First-principles data

| crystal | symmetry | case | method | result |
|---|---|---|---|---|
| CaGeAs₂O₈ | C2/m | - | r²SCAN | calculated smallest direct gap 3.563 eV |
| BaAs₂O₆ | C2/c | -1.5% uniaxial strain along [001] | HSE06 | lattice constant a 7.359 Å; lattice constant b 17.91 Å; lattice constant c 4.927 Å; density 4.975 g/cm³; mean distance to the nearest neighbour 1.847 Å; shortest distance from O to its first shell of neighbours 1.650 Å |